At the vdW-DF2 level, Ru2LiNaO6 (C2, No. 5) (remark: doubtful: it includes the strain energy of another functional's geometry) shows an enthalpy of formation of -1.49 eV per atom.

At the rMS-RPBEl level, NiLaAs2 (P4/nmm, No. 129) shows an enthalpy of formation of -0.95 eV per atom.

At the TM level, Si6S5 (C2/m) (remark: doubtful: it includes the strain energy of another functional's geometry) shows an enthalpy of formation of -0.01 eV per atom.

According to optPBE-vdW, Mg3Cd3Se2Te4 (Cm, No. 8) (remark: doubtful: it includes the strain energy of another functional's geometry) has an enthalpy of formation of -0.75 eV per atom.

According to r²SCAN, Au2Rh7 (P-31m, No. 162) has an enthalpy of formation of 0.14 eV per atom.

At the SevenNet-0 (machine-learned potential) level, Mn2NbTi (P4/mmm, No. 123) shows an enthalpy of formation of -0.26 eV per atom.

According to RPA@r2SCAN, Sc2B3N5 (I-4m2, No. 119) has an enthalpy of formation of -0.85 eV per atom.

At the WC level, Pd3PtNb2 (Pmm2, No. 25) (remark: doubtful: it includes the strain energy of another functional's geometry) shows an enthalpy of formation of -0.53 eV per atom.

At the DFT-LDA level, MoTaN2 (Pmm2, No. 25) (ordered Pmm2 structure with 33% unlike-atom pairs) (remark: doubtful: it includes the strain energy of another functional's geometry) shows an enthalpy of formation of -1.15 eV per atom.

At the GGA-PBEsol level, TiCs2I6 (Fm-3m, No. 225) shows an enthalpy of formation of -1.35 eV per atom.

According to PET-OMat-S (machine-learned potential), Al3NiCu2 (P4/mmm, No. 123) has an enthalpy of formation of -0.35 eV per atom.

According to HSE, Pt6CrNb (P-6m2, No. 187) has an enthalpy of formation of -0.56 eV per atom.